Calculated properties

When the reaction Ir(EtCp)(cod)* → Ir(cyclo[CCH2CH2CHCHCH2CH2CH])(EtCp)* + H* on Ir(111) precovered with 3.7 NH per nm² (1.61 nm² cell, cod: 1,5-cyclooctadiene) is calculated with harmonic transition-state theory on RPBE//rev-vdW-DF2 (remark: the search may have missed a lower arrangement of the layer; may be too fast, as any rise to the separated fragments isn't counted; the reactant is unbound in this method, so this means little), the log10 of the forward rate constant in s⁻¹ (200 °C) is 0.3, the log10 of the forward rate constant in s⁻¹ (300 °C) is 2.5 and the log10 of the forward rate constant in s⁻¹ (400 °C) is 4.1.
When CH2CHCH(a) → CHCHCH(a) + H(a) on NiAl(110)-Al/Ni is calculated with harmonic transition-state theory on optB88-vdW//rev-vdW-DF2 (remark: the same calculation in rev-vdW-DF2 missed its lab check on barriers), the log10 of the forward rate constant in s⁻¹ (200 °C) is 7.1, the log10 of the forward rate constant in s⁻¹ (300 °C) is 8.2, the log10 of the forward rate constant in s⁻¹ (400 °C) is 9.0 and the log10 of the backward rate constant in s⁻¹ (300 °C, per site at unit coverages) is 7.8.
When the reaction Ru(EtCp)2* → Ru(cyclo[C(CHCH3)CHCHCHCH])(EtCp)* + H* on Ru(0001) precovered with 7.5 NH per nm² (1.59 nm² cell) is calculated with harmonic transition-state theory on r2SCAN+rVV10//rev-vdW-DF2 (remark: the same calculation in rev-vdW-DF2 missed its lab check on clean surfaces' barriers; may be too fast, as any rise to the separated fragments isn't counted), the log10 of the forward rate constant in s⁻¹ (200 °C) is 3.9, the log10 of the forward rate constant in s⁻¹ (300 °C) is 5.4 and the log10 of the forward rate constant in s⁻¹ (400 °C) is 6.5.
We ran harmonic transition-state theory on optB88-vdW//rev-vdW-DF2 on the reaction Rh(EtCp)(CO)2* → Rh(CO)2* + (EtCp)* on Rh(111) (remark: the same calculation in rev-vdW-DF2 missed its lab check on barriers; it probably has a faster way to split; DFT didn't follow the whole path) and found that its log10 of the forward rate constant in s⁻¹ (200 °C) is 10.0, its log10 of the forward rate constant in s⁻¹ (300 °C) is 10.5, its log10 of the forward rate constant in s⁻¹ (400 °C) is 10.8, its log10 of the backward rate constant in s⁻¹ (300 °C, per site at unit coverages) is 5.7 and its log10 of the reaction probability per collision from the gas (300 °C) is 0.0.
We ran harmonic transition-state theory on rev-vdW-DF2 on the surface reaction BH(ads) → B(ads) + H(ads) on Mo(321) (remark: this method missed its lab check on barriers) and found that its log10 of the forward rate constant in s⁻¹ (200 °C) is 9.4, its log10 of the forward rate constant in s⁻¹ (300 °C) is 10.1, its log10 of the forward rate constant in s⁻¹ (400 °C) is 10.5 and its log10 of the backward rate constant in s⁻¹ (300 °C, per site at unit coverages) is 9.6.
We ran harmonic transition-state theory on rev-vdW-DF2 on the reaction SiCH3* + H* → CH4* + Si* on Si-terminated C49-TiSi2(021) (axes a < c < b) (remark: this method missed its lab check on barriers) and found that its log10 of the forward rate constant in s⁻¹ (200 °C, per site at unit coverages) is -8.2, its log10 of the forward rate constant in s⁻¹ (300 °C, per site at unit coverages) is -4.4, its log10 of the forward rate constant in s⁻¹ (400 °C, per site at unit coverages) is -1.7 and its log10 of the backward rate constant in s⁻¹ (300 °C, per site at unit coverages) is -1.7.
We ran harmonic transition-state theory on rev-vdW-DF2 on the reaction Al(CH3)2ClI* → Al(CH3)2I* + Cl* on Al-terminated θ-CuAl2(001) (remark: this method missed its lab check on barriers; a lower path, on which other bonds change too, may exist) and found that its log10 of the forward rate constant in s⁻¹ (200 °C) is 6.0, its log10 of the forward rate constant in s⁻¹ (300 °C) is 7.1, its log10 of the forward rate constant in s⁻¹ (400 °C) is 7.9 and its log10 of the backward rate constant in s⁻¹ (300 °C, per site at unit coverages) is 6.4.
When the dissociation of SiBr2Cl2* into SiBr2Cl* and Cl* on the Si-terminated TiSi(210) surface (lattice parameters b < c < a) is calculated with harmonic transition-state theory on optB88-vdW//rev-vdW-DF2 (remark: the same calculation in rev-vdW-DF2 missed its lab check on barriers; only an estimate, as no saddle converged), the log10 of the forward rate constant in s⁻¹ (200 °C) is 9.1, the log10 of the forward rate constant in s⁻¹ (300 °C) is 9.6, the log10 of the forward rate constant in s⁻¹ (400 °C) is 10.0, the log10 of the backward rate constant in s⁻¹ (300 °C, per site at unit coverages) is -7.3 and the log10 of the reaction probability per collision from the gas (300 °C) is -0.7.